Within LAK on r2SCAN geometries, an In atom (bonded to 5 O; to 6 O without the defect; 2.45 Å from the defect) at an O vacancy holding one H (charge +1; as H on metal; the missing O was bonded to 1 In, 1 Ga and 1 Zn; nearest metals Zn at 2.0 Å, Ga at 2.0 Å, In at 2.5 Å, Ga at 2.7 Å and Ga at 3.1 Å) in InGaZnO4 with an amorphous structure (remark: such values missed their lab check, which had only other elements; a learned potential made the glass) is found to have a quadrupole coupling C_Q of ¹¹⁵In of 247 MHz. Within r2SCAN+rVV10, the removal of one surface atom as H2O(g) on rearranged bare (010)-oriented beta-Ga2O3 surface that has adsorbed 10.2 × 10¹⁴ HCl molecules/cm² (1.37 nm^2 surface supercell) (remark: not checked against measurements; a rebuilt layer, which a real surface needn't reach; an upper bound) is found to have a removal energy (at the easiest site found, with any ligands taken from the surface) of 0.78 eV. Within PBEsol, wurtzite AlN:Zr with 12.5% cation-site substitution and 4.17% of cation sites vacant for charge compensation (stress-free, Al40Zr6N48 SQS supercell, one configuration) is found to have a static permittivity perpendicular to c (at fixed strain) of 9.44 and a static permittivity along c (at fixed strain) of 14.37. Within r2SCAN+rVV10, a free-standing (011) film of 8 cation layers cut from polar orthorhombic (Pca21) Hf0.5Zr0.5O2 (polar axis c, Hf and Zr in alternate planes, with 3 × (O replaced by NH) on each face per 37 Å² cell) (remark: not checked against measurements; it may have no barrier to the lower form; only metastable) is found to have a mean bond length of N bound to 4 cations (inside the film) of 2.14 Å and a mean Bader charge of N bound to 4 cations (inside the film) of -1.68 e. the reaction RuCp2* → Ru(cyclo[CCHCHCHCH])(Cp)* + H* on Ru(0001) precovered with 3.8 NH per nm² (cell cross-section 1.59 nm^2) was studied in harmonic transition-state theory on RPBE//rev-vdW-DF2 (remark: any barrier to entering the layer is left out; may be too fast, as any rise to the separated fragments isn't counted), where its log10 of the reaction probability per collision from the gas (300 °C, if the layer doesn't block it) equals -12.9. TiAs2-type hafnium diantimonide (r2SCAN-optimized geometry with lattice parameters c < a < b) was studied in LAK + Boltzmann transport with a constant relaxation time (remark: the same calculation in r2SCAN missed its lab check on Hall coefficients for a constant mean free path; the mean Hall coefficient's sign depends on the scattering that is assumed; so anisotropic that a polycrystal's value can lie far from the mean), where its ordinary weak-field Hall coefficient at 295 K (negative if electron-like) (field along a) equals -9.30 ×10⁻¹⁰ m³/C, its ordinary weak-field Hall coefficient at 295 K (negative if electron-like) (field along b) equals -13.0 ×10⁻¹⁰ m³/C, its ordinary weak-field Hall coefficient at 295 K (negative if electron-like) (field along c) equals -50.7 ×10⁻¹⁰ m³/C and its ordinary weak-field Hall coefficient at 295 K (negative if electron-like) (averaged over directions) equals -24.3 ×10⁻¹⁰ m³/C. Within rev-vdW-DF2//r2SCAN+rVV10, the reaction pyridine → C5H5N(H)* (in which the surface's O-H bond parts, with what it took from the surface in brackets) on amorphous TiO2 with 4.1 OH/nm² (simulation cell cross-section 1.46 nm²) (remark: not checked against measurements; one patch of a glass that a learned potential made) is found to have a reaction energy (from the separated reactants to the adsorbed products) of -1.40 eV. An O atom (bonded to 4 Zn; 3.87 Å from the defect) at an O vacancy holding two H (charge +2; as one H on metal and a hydroxyl; the missing O was bonded to 2 Ga and 1 Zn; nearest metals Ga at 1.4 Å, Zn at 1.9 Å, Ga at 2.3 Å, Zn at 3.6 Å and Zn at 3.6 Å) in amorphous Ga-Zn-O with Ga:Zn = 1:5 was studied in r2SCAN (remark: not checked against measurements; a learned potential made the glass; includes a lasting rearrangement of the glass; without the cell's charged background, about 0.2 eV higher per unit of positive charge; with the core hole its sign may differ), where its initial-state O 1s binding-energy shift (relative to its element's mean in the defect-free film) equals -0.41 eV and its initial-state O 1s binding-energy shift (relative to the same atom without the defect) equals -0.06 eV. Within r2SCAN+rVV10, the reaction Si-CH3 + NH3 → Si-NH2 + CH4 of one molecule with one Si-CH3 bond in p-OSG (SiCOH) with 2 CH3 per 3 Si (cell composition Si27C18O45H54) (single typical site: bond length 1.84 Å, Si under attack with 3 O and 1 C neighbors, departing C with 3 H and 1 Si neighbors and angles to the bond of 111°, 111° and 112°) (remark: barely checked against measurements; the glass is a bond-switching model; probably about 0.2 eV too low, to judge by coupled cluster on molecules) is found to have a transition-state energy (relative to the free gas and the empty glass) of 2.23 eV and an activation barrier (from the molecule's lowest state beside the bond) of 2.51 eV. Within r2SCAN-D4//ωB97X-D3(BJ), the gas-phase ligand-exchange reaction WF6 + BH3 → WHF5 + BH2F (remark: not checked against measurements) is found to have a reaction enthalpy at 298 K of 34.9 kJ/mol. Within r2SCAN+rVV10, Sc-doped wurtzite GaN with Sc on 16.7% of cation sites (unstressed, one Ga40Sc8N48 SQS, uniform polarity inversion across the flat-layer hexagonal state) (remark: not checked against measurements) is found to have a switching barrier of 335.9 meV per formula unit and an energy of the reversed state relative to the start, with the dopants left in place of 0.3 meV per formula unit. The band of the rock of CH3 bonded to N (the 3rd highest in wavenumber of 3 such; 4 modes per cell) at the reacting site after the step N-H* + SiMe2(NMe2)2 → N-SiMe(NMe2)2* + CH4 on β-Si3N4(0001) surface terminated with 6.0 NH2 and 6.0 NH per nm² (supercell cross-section 1.5 nm²) was studied in PBEsol (remark: not checked against measurements; the product may have lower forms), where its infrared intensity (per cell, field normal to the surface) equals 4.3 km/mol. ClF3 adsorbate on the clean (111) surface of iridium (coverage 0.98 per nm², reacted: split into Cl (on Ir) and 3 × F (on Ir), 3 Cl-F bonds opened) was studied in r2SCAN+rVV10, where its shortest bond from adsorbate Cl to surface Ir equals 2.45 Å and its shortest bond from adsorbate F to surface Ir equals 1.94 Å. Au on Hf's site in monoclinic HfO2 (space group P21/c) (net spin 0 μB at charge +1 and 1 μB at charge 0, in a metastable form at charge 0) was studied in r2SCAN (remark: one charge is never the lowest (negative U); the host also self-traps holes; such barriers missed their lab check, and real ones can be far lower), where its classical capture barrier from the configuration-coordinate curves (hole capture at charge 0) equals 0.00 eV and its Marcus capture barrier (hole capture at charge 0) equals 0.00 eV. Within PBE0-D3(BJ), the gas-phase reaction Ga(NMe2)3 + H2S → Ga(NMe2)2(SH) + HNMe2 (remark: not checked against measurements; the reactants first form a complex; the barrier from the reactants' complex may be much higher) is found to have an activation enthalpy at 298 K (one step, from separated reactants) of -16.1 kJ/mol and an activation entropy at 298 K and 1 bar (one step, from separated reactants) of -154 J/(mol K). Y on Si's site in diamond cubic Si (space group Fd-3m) (charge 0, spin 1/2, about C1 symmetry, nucleus: Y with 6 Si at 2.70 to 3.31 Å, part of the defect, 2.8 Å from the atom with the most spin) was studied in DD-PBE0 on HSE06 geometries (remark: sensitive to the k-mesh; the isotropic part lacks core polarization), where its isotropic ⁸⁹Y hyperfine coupling a equals -1.93 MHz and its axial ⁸⁹Y hyperfine coupling b (A∥ = a + 2b) equals -5.62 MHz.